DFT results

Task: estimate the r2SCAN result for stannite Cu2ZnGeS4 (I-42m).
Answer: magnetization M 0.00 μB/atom

Q: What does G0W0 from r²SCAN give for MgYTe₂ (P3̄m1, no. 164) (start: r²SCAN)?
A: The G0W0 quasiparticle lifetime of electrons 2 eV above the Fermi level is 3.3 fs, the inelastic mean free path of electrons at 2 eV from one-shot GW is 1.0 nm and the inelastic mean free path of electrons at 5 eV from one-shot GW is 0.7 nm.

Q: What does r2SCAN give for the Ga₂CuCo₈Ta₉Ge₇(0 0 1) surface (I4̄m2, no. 119) (no spin)?
A: The E_vac − E_F is 4.23 eV.

Task: estimate the r2SCAN result for Ca2Pt6B (Fm-3m).
Answer: line resistivity at 8 nm linewidth and 300 K (square cross-section, r2SCAN) 34.4 micro-ohm cm

Task: estimate the HSE06 result for ordered Sn₀.₅Ge₀.₅Se (Pmn2₁, no. 31).
Answer: theoretical E_g (direct) 1.21 eV and theoretical energy gap including spin-orbit interaction 0.80 eV

Q: What does r2SCAN give for Os₄MgSc₅ (P4/m, no. 83)?
A: The magnetization M is 0.00 μB/atom.

Task: estimate the r2SCAN result for AuAg₂CuLi₈Sb₄ (I4̄2m, no. 121).
Answer: average volume per atom 17.3 Å3/atom

Task: estimate the strained cells' levels (r²SCAN, without spin-orbit coupling) result for Te4S (C2).
Answer: CBM deformation potential E_def 2.0 eV

Q: What does r2SCAN give for Ga₈Co₅ (P4/mmm, no. 123)?
A: The magnetization M is 0.00 μB/atom.

Q: What does r2SCAN give for the ScSbS₃(0 0 1) surface (Pnma, no. 62)?
A: The γ_surf is 0.10 J m-2.

Q: What does HSE06 give for Hf3Mo4S14 (P312)?
A: The theoretical band-gap energy is 1.24 eV.

Q: What does HSE06 with spin-orbit coupling where it matters, over all directions give for InGeSe (R3̄m, no. 166) (carriers: both)?
A: The effective mass of electrons is 0.08 m_e.

Task: estimate the r2SCAN result for CsRb2Ta3O6(BO3)2 (Amm2).
Answer: incompressibility 162 GPa

Q: What does B3LYP, of the electrons alone, at long wavelengths give for TiZn₂O₄ (P4₁22, no. 91)?
A: The linear birefringence is 0.012 and the index of refraction (n) is 2.102.
Experimentally, TiZn2O4 (Fd-3m) has a refractive index of 2.17 (at 589 nm).

Q: What does HSEsol give for SnTiCd₂O₆ (P2₁/c, no. 14)?
A: The theoretical band-gap energy is 3.97 eV.

Q: What does r²SCAN+U give for CoBe₂CuO₄ (P6₃/mmc, no. 194)?
A: The average volume per atom is 8.3 Å3/atom.

Task: estimate the DD-r²SCANH with spin-orbit coupling result for GaCsBr₄ (Pnma, no. 62).
Answer: theoretical band-gap energy 6.49 eV

Task: estimate the r²SCAN, for the best-conducting or the mean polarisation result for Zr₄ScLi₂Se₈ (C2/m, no. 12) (remark: above a zero of ε1 at 1.81 eV that is too damped to count).
Answer: lowest plasmon energy (best-conducting or mean polarization) 18.71 eV

Q: What does r2SCAN give for the GaIn₂LiF₆(1 1 1) surface (Fm3̄m, no. 225) (remark: may be polar)?
A: The γ_surf is 0.35 J m-2.

Q: What does phonons alone in r²SCAN, at 300 K give for DyCuAl3 (I4mm)?
A: The electronic mean free path ℓ at room temperature calculated with r²SCAN is 16.8 nm.

Task: estimate the r2SCAN result for Al₆ScLu (Fm3̄m, no. 225).
Answer: E_form -0.46 eV per atom

Task: estimate the r²SCAN+rVV10 result for BeHgSe₂ (I4̄2d, no. 122).
Answer: E_form -0.57 eV per atom

Task: estimate the r2SCAN result for the InCoZr(303̄2) surface (P6̄2m, no. 189).
Answer: E_vac − E_F 4.09 eV

Q: What does r2SCAN give for the SnLaF(1 1 1) surface (P4/nmm, no. 129)?
A: The E_vac − E_F is 2.42 eV.